First-principles data

- YInAlN₃ (P3m1), Si substitutional on N (next to 3 Al and 3 Y), sublattice concentration 1/12: r2SCAN largest spin moment on one atom 0.145 μB
- TaNbN2 (P-3m1): PBEsol formation energy -1.20 eV per atom